crystal	symmetry	functional	remark	energy relative to the rutile phase [meV atom⁻¹]
Ge1 O2	No. 225	rSCAN	doubtful: it includes the strain energy of another functional's geometry	782.8
pyrite IrO2	-	DFT-LDA	doubtful: it includes the strain energy of another functional's geometry	64.85
Hf1 O2	No. 180	SCAN	doubtful: it includes the strain energy of another functional's geometry	357.9
fluorite TiO2	-	DFT (PBE)	-	268.4
O2 Ru1	No. 225	MACE-MPA-0 (machine-learned potential)	-	316.6
MgF2	Pa-3	SevenNet-l3i5 (machine-learned potential)	-	67.89
MgH2	Pa-3	WC	doubtful: it includes the strain energy of another functional's geometry	17.69
O2 Pt1	No. 225	DFT-LDA	doubtful: it includes the strain energy of another functional's geometry	402.1
NbO2	Fm-3m	r2SCAN meta-GGA	doubtful: it includes the strain energy of another functional's geometry	195.9